{"formula": "Si (elemental silicon)", "case": "gold-sodium pair (Au_Si–Na_i), charge -1, spin 1/2, about C1 symmetry, nucleus: Si with 3 Si at 2.32 to 2.40 Å, 1 Au at 2.46 Å and 1 Na at 2.76 Å, 3.85 Å from the atom with the most spin", "xc": "HSE06", "remark": "rough, as it's sensitive to the k-mesh; the isotropic part lacks core polarization", "isotropic part of the ²⁹Si hyperfine tensor [MHz]": -34.9, "²⁹Si dipolar hyperfine coupling T (A∥ = a_iso + 2T) [MHz]": -7.85}
{"formula": "4H-carborundum", "case": "pair made of vanadium on the silicon site and a silicon vacancy, 4H polytype, charge -1, spin 1, on the hexagonal site of Si and the quasi-cubic site of Si, about Cs symmetry, nucleus: Si with 4 C at 1.84 to 1.90 Å, 1.84 Å from the atom with the most spin, mean of 2 alike", "xc": "HSE06", "remark": "the isotropic part lacks core polarization", "isotropic part of the ²⁹Si hyperfine tensor [MHz]": 12.8, "²⁹Si dipolar hyperfine coupling T (A∥ = a_iso + 2T) [MHz]": -0.43}